First-principles data

formula	symmetry	system	theory	average volume per atom [Å³ per atom]
CsKLaBiSe4	P2/m, #10	-	r2SCAN	34.0
Sc2CuC2	C2/m, #12	uniaxial strain ε = -2% along [001]	PBEsol	13.2
Ti3MoSi4C8	R3m, #160	3 GPa	PBEsol	11.4
C6H12Se2	P-1, #2	-	r2SCAN+D3(BJ)-ATM	10.5